With r2SCAN+rVV10, we obtain for Rb2PbF6 (space group P-3m1) a net magnetic moment of 0.00 μB/atom.
Calculations on Ti<sub>3</sub>B<sub>4</sub>Sb (space group P-6m2) with DFT (r2SCAN) yield a net magnetic moment of 0.00 μB/atom.
Calculations on CaAl2ThO6 (space group Pmc21) with DFT (r2SCAN) yield a net magnetic moment of 0.00 μB/atom.
Calculations on LiLa<sub>2</sub>VO<sub>6</sub> (space group P2<sub>1</sub>/c) with DFT (r2SCAN) yield a net magnetic moment of 0.00 μB/atom.
With DFT (PBEsol), we obtain for CaZrB<sub>4</sub> (space group P6/mmm) a net magnetic moment of 0.00 μB/atom.
Calculations on KZnGe (space group P4/nmm) with DFT (r2SCAN) yield a net magnetic moment of 0.00 μB/atom.
With DFT (r2SCAN), we obtain for NiGeSe (space group Pmn2<sub>1</sub>) a net magnetic moment of 0.00 μB/atom.
With r2SCAN+rVV10, we obtain for RbMnBi (space group P4/nmm) a net magnetic moment of 0.00 μB/atom.
Calculations on ICl<sub>3</sub> (space group P-1) with rev-vdW-DF2 yield a net magnetic moment of 0.00 μB/atom.
Calculations on CsMnSb (space group P4/nmm) with r2SCAN+rVV10 yield a net magnetic moment of 0.00 μB/atom.
With DFT (r2SCAN), we obtain for SrTiTeO<sub>6</sub> (space group P312) a net magnetic moment of 0.00 μB/atom.
With r2SCAN+rVV10, we obtain for TaBr<sub>2</sub>F<sub>2</sub> (space group Cmmm) a net magnetic moment of 0.00 μB/atom.